| compound | method | remark | result |
|---|---|---|---|
| an adatom of Se on free-standing monolayer SnSe (puckered) | dielectric-dependent range-separated hybrid r2SCAN | - | thermodynamically stable charge state with the Fermi level at mid-gap 0.00 e; highest accessible stable charge state q 2 e; minimum stable charge state -2 e |
| H interstitial impurity inside a free-standing octahedral (1T) PtSe2 monolayer | dielectric-dependent range-separated hybrid r2SCAN | - | thermodynamically stable charge state with the Fermi level at mid-gap 0.00 e; highest accessible stable charge state q 1 e; minimum stable charge state -1 e |
| O on Sb's site in free-standing monolayer antimonene (buckled honeycomb) | HSE06 | a charge is only barely stable | thermodynamically stable charge state with the Fermi level at mid-gap 0.00 e; highest accessible stable charge state q 1 e; minimum stable charge state -1 e |
| O_S + O_S (top–bottom nearest neighbors) in MoS2 (2H, free-standing monolayer) | rev-vdW-DF2 | - | thermodynamically stable charge state with the Fermi level at mid-gap 0.00 e |
| substitutional defect Ir_Mo in an unsupported 2H-MoSe2 sheet one monolayer thick | r2SCAN+rVV10 | - | thermodynamically stable charge state with the Fermi level at mid-gap 0.00 e |
| vanadium on W's site beside O on Se's site in free-standing monolayer 2H-WSe2 | dielectric-dependent range-separated hybrid r2SCAN | a charge is only barely stable | thermodynamically stable charge state with the Fermi level at mid-gap -1 e; highest accessible stable charge state q 1 e; minimum stable charge state -1 e |
| Te_S defect in a free-standing GaS monolayer | HSE06 | - | thermodynamically stable charge state with the Fermi level at mid-gap 0.00 e; lone stable charge state 0.00 e |
| N_Te defect in a free-standing GaTe monolayer | dielectric-dependent range-separated hybrid r2SCAN | a charge is only barely stable | thermodynamically stable charge state with the Fermi level at mid-gap -1 e; highest accessible stable charge state q 1 e; minimum stable charge state -1 e |